Calculated properties

r2SCAN predicts that Cd3ZnTe4 in Pmm2 has a volume per atom of 33 Å3/atom.
HSE06 predicts that HfZr2 in No. 191 (-1% (0001) biaxial strain) has a calculated band-gap energy of 0.0 eV. As measured, unstrained HfZr2 (phase not stated) has a band gap of 0 eV (a metal, no gap).
LAK gives ordered BaZnSi0.5Ge0.5 in No. 187 (with the lattice vectors of Ba2Zn2SiSn) a density of electronic states g(E) within roughly 0.2 eV on either side of the Fermi level of 0.147 states/eV per atom.
HSE06 predicts that InGa2AlN2As2 in Pm has a density of electronic states g(E) within roughly 0.2 eV on either side of the Fermi level of 0.086 states/eV per atom.